Within DFT (PBEsol), Lu2C in R-3m is found to have a bulk modulus of 74 GPa.
Measurements on Eu (bcc, Im-3m) find a bulk modulus of 8.3 GPa (300 K). Within HSE12s, Eu in P63/mmc is found to have a bulk modulus of 11 GPa.
Within hybrid DFT (HSE06), ordered Cs$_{0.25}$Rb$_{0.75}$GdS$_{2}$ in No. 166 is found to have a bulk modulus of 43 GPa.
intermetallic TiCo$_{3}$ in No. 139 was studied in DFT (r2SCAN) (remark: doubtful), where its bulk modulus equals 181 GPa.